DFT results

MgO, C on the O site, spin state with total moment 1 μB for defect charge -1 and 0 μB for defect charge -2 by HISS (remark: such barriers missed their lab check, and real ones can be far lower) -> classical capture barrier from the configuration-coordinate curves (electron capture at charge -1) 0.18 eV, Marcus capture barrier (electron capture at charge -1) 0.17 eV
monoclinic HfO2, H at an interstitial site next to a vacant Hf site, spin state with total moment 1 μB for defect charge -2 and 0 μB for defect charge -3 by HISS (remark: one charge is never the lowest (negative U); such barriers missed their lab check, and real ones can be far lower) -> classical capture barrier from the configuration-coordinate curves (electron capture at charge -2) 1.47 eV, Marcus capture barrier (electron capture at charge -2) 1.12 eV
monoclinic Ga2O3, H at an interstitial site next to C on the O site, O site surrounded by 3 Ga atoms averaging 1.91 Å away, m_tot(q = 0) = 1 μB, m_tot(q = -1) = 0 μB by r²SCAN (remark: one charge is never the lowest (negative U); such barriers missed their lab check, and real ones can be far lower) -> classical capture barrier from the configuration-coordinate curves (electron capture at charge 0) 0.02 eV, Marcus capture barrier (electron capture at charge 0) 0.02 eV
monoclinic ZrO2 (P21/c), Sr on the Zr site, μ_tot(q = 0) = 0 μB, μ_tot(q = -1) = 1 μB, q = -1 in a metastable atomic configuration by DD-r2SCAN (remark: one charge is never the lowest (negative U); the carrier changes its orbital on the way; one vibration describes it poorly; from an extrapolated curve; such barriers missed their lab check, and real ones can be far lower) -> classical capture barrier from the configuration-coordinate curves (electron capture at charge 0) 0.02 eV, Marcus capture barrier (electron capture at charge 0) 0.03 eV
ZrHfO4 (Pc), C on the O site, O site, CN = 2 Hf + 2 Zr, ⟨d⟩ = 2.19 Å, M = 1 μB (q = +5) and 0 μB (q = +4) by HSE06 (remark: it has rearranged away from the named sites; one charge is never the lowest (negative U); an unsure charge correction; a lower structure may be missing; from an extrapolated curve; such barriers missed their lab check, and real ones can be far lower) -> classical capture barrier from the configuration-coordinate curves (electron capture at charge +5) 1.16 eV
Si, S at a substitutional site next to C at a substitutional site, spin state with total moment 1 μB for defect charge +1 and 0 μB for defect charge 0 by DD-r2SCAN (remark: from an extrapolated curve; such barriers missed their lab check, and real ones can be far lower) -> classical capture barrier from the configuration-coordinate curves (hole capture at charge 0) 0.34 eV
bixbyite Y2O3, vacant Y site, 6-fold O-coordinated Y site, mean distance 2.28 Å, total magnetic moment 0 μB for q = -1 and 1 μB for q = -2, metastable configuration for q = -2 by DD-r2SCAN (remark: one charge is never the lowest (negative U); a lower electronic state was found; the carrier changes its orbital on the way; one vibration describes it poorly; the host also self-traps holes; such barriers missed their lab check, and real ones can be far lower) -> classical capture barrier from the configuration-coordinate curves (hole capture at charge -2) 0.30 eV, Marcus capture barrier (hole capture at charge -2) 0.15 eV
GaP, Ir on the Ga site, μ_tot(q = 0) = 0 μB, μ_tot(q = -1) = 1 μB, q = -1 in a metastable atomic configuration by r²SCAN (remark: the spin is unsure; from an extrapolated curve; such barriers missed their lab check, and real ones can be far lower) -> classical capture barrier from the configuration-coordinate curves (electron capture at charge 0) 1.17 eV
low quartz (SiO2), vacant O site next to Zr on the Si site, spin state with total moment 1 μB for defect charge +1 and 0 μB for defect charge 0 by HSE06 (remark: one charge is never the lowest (negative U); from an extrapolated curve; such barriers missed their lab check, and real ones can be far lower) -> classical capture barrier from the configuration-coordinate curves (electron capture at charge +1) 2.26 eV
InGaZnO4 (P2/m), W on In's site next to interstitial O, with its cations ordered, on the In site with 6 O neighbours at a mean 2.19 Å, net spin 0 μB at charge +3 and 1 μB at charge +2, in a metastable form at charge +2 by DD-r2SCAN (remark: one charge is never the lowest (negative U); from an extrapolated curve; such barriers missed their lab check, and real ones can be far lower) -> classical capture barrier from the configuration-coordinate curves (electron capture at charge +3) 0.04 eV
wurtzite BeO (P63mc), vacant Be site, spin state with total moment 1 μB for defect charge -1 and 0 μB for defect charge -2 by HISS (remark: from an extrapolated curve; such barriers missed their lab check, and real ones can be far lower) -> classical capture barrier from the configuration-coordinate curves (hole capture at charge -2) 0.62 eV
GaN, F on the N site next to As on the N site, spin state with total moment 1 μB for defect charge +1 and 0 μB for defect charge 0 by HSE06 (remark: one charge is never the lowest (negative U); such barriers missed their lab check, and real ones can be far lower) -> classical capture barrier from the configuration-coordinate curves (electron capture at charge +1) 0.01 eV, Marcus capture barrier (electron capture at charge +1) 0.02 eV, Marcus capture barrier (hole capture at charge 0) 0.23 eV